DFT results

Compound; Space group; Case; Method; Remark; Result; lab value
CdRhH6; R-3; -; HSE06; -; calculated energy band gap 0.00 eV; -
Ni2CuTi5; Imm2; -; rMS-RPBEl; doubtful: it includes the strain energy of another functional's geometry; formation energy from the elements -0.11 eV per atom; -
beta-Nb2C; P-31m; at 9 GPa; r²SCAN; -; "unit-cell parameter a 5.369 Å; c 4.891 Å; volumetric mass density 8.069 g/cm^3; average distance from each atom to its closest neighbor 2.165 Å; shortest Nb–neighbor distance in the first coordination shell 2.163 Å; distance from niobium to the furthest atom in its first coordination sphere 2.182 Å"; "Nb2C (Fe2N type, P63/mmc) at ambient pressure: density = 7800 kg/m³; Nb2C (hexagonal, P-31m) at ambient pressure: a = 5.417, c = 4.972 Å"
SrLaCu2In12; I4/mmm; -; AM05; -; calculated energy band gap 0.00 eV; -
C2ZnN2; I-42d; under 8 GPa pressure; TASK; -; calculated minimum direct band gap 5.643 eV; -
AuAgGa2; Cmcm; -; PBEsol; -; formation energy from the elements -0.11 eV per atom; -
RuPt3; P4/nmm; -; PBEsol+DMFT; -; calculated energy band gap 0.00 eV; -
Hf2Mn3Ni; R-3m; -; GAM; -; N(E) within ~0.2 eV of EF 0.980 states/eV per atom; -